First-principles data

Cd3S2Se [R3m] by r2SCAN meta-GGA -> V/N 26.5 Å³/atom